LaNi3PtGa6 (space group Amm2)
functional: DFT (PBEsol)
energy of formation: -0.59 eV/atom

Al6S2OSe6 (space group Imm2)
functional: r2SCAN meta-GGA
energy of formation: -1.27 eV/atom

CaS2O6 (space group R3)
functional: rVV10
energy of formation: -1.79 eV/atom

CsKRb2Ca4As4 (space group I4mm)
functional: PET-OMAD-S (machine-learned potential)
energy of formation: -0.86 eV/atom

Y6NiSi2 (space group P-62m)
functional: HSE06 hybrid DFT
energy of formation: -0.47 eV/atom

InAl2P2Sb (space group Imm2)
functional: r2SCAN+D3(BJ)-ATM
energy of formation: -0.42 eV/atom

VMo (space group P4/nmm)
functional: r2SCAN meta-GGA
energy of formation: -0.11 eV/atom

ZnRe2O8 (space group P-3m1)
functional: r2SCAN+D3(BJ)
energy of formation: -1.66 eV/atom

Ta3VPt8Ni4 (space group I222)
functional: MACE-MPA-0 (machine-learned potential)
energy of formation: -0.55 eV/atom

Ca6SeTe5 (space group C2/m)
functional: PET-OMat-S (machine-learned potential)
energy of formation: -1.71 eV/atom

ordered NiSe0.5S1.5 (space group P-3m1), freestanding sheet, 1L nanosheet
functional: r2SCAN meta-GGA
remark: doubtful: it includes the strain energy of another functional's geometry
energy of formation: -0.32 eV/atom

La3GeS2 (space group P-3m1)
functional: r2SCAN+SOC
remark: doubtful: it includes the strain energy of another functional's geometry
energy of formation: -1.97 eV/atom